Simulation summary

When P63/mmc NiAs(10-10) on Ia-3 In2O3(110) is calculated with r²SCAN+rVV10, the shortest nearest-neighbour distance across the interface is 1.84 Å and the interface dipole (ID) is 0.99 eV.

We ran r²SCAN+rVV10 on Ta<sub>5</sub>Si<sub>3</sub>(211) [I4/mcm] on BaBr<sub>2</sub>(100) [Pnma] and found that its shortest nearest-neighbour distance across the interface is 2.68 Å and its interface dipole (ID) is 0.30 eV.

When NiGe(101) [Pnma] on MnO<sub>2</sub>(110) [P4<sub>2</sub>/mnm] is calculated with r²SCAN+rVV10, the shortest nearest-neighbour distance across the interface is 1.81 Å and the interface dipole (ID) is -2.44 eV.

We ran r²SCAN+rVV10 on P21/c MoO2(100) on Pbam PbZrO3(011) and found that its shortest nearest-neighbour distance across the interface is 1.97 Å and its interface dipole (ID) is -0.01 eV.

When CoSi<sub>2</sub>(111) [Fm-3m] on AgGaS<sub>2</sub>(110) [I-42d] is calculated with r²SCAN+rVV10, the shortest nearest-neighbour distance across the interface is 2.27 Å and the interface dipole (ID) is 0.55 eV.

When Hf<sub>2</sub>S(0001) [P6<sub>3</sub>/mmc] on CuPN<sub>2</sub>(100) [I-42d] is calculated with r²SCAN+rVV10, the shortest nearest-neighbour distance across the interface is 2.08 Å and the interface dipole (ID) is -0.14 eV.

When VH<sub>2</sub>(111) [Fm-3m] on AgCuS(001) [Cmcm] is calculated with r²SCAN+rVV10, the shortest nearest-neighbour distance across the interface is 2.22 Å and the interface dipole (ID) is -0.64 eV.

When CoPt(001) [P4/mmm] on Ba<sub>2</sub>CaWO<sub>6</sub>(110) [I4/m] is calculated with r²SCAN+rVV10, the shortest nearest-neighbour distance across the interface is 1.95 Å and the interface dipole (ID) is 1.57 eV.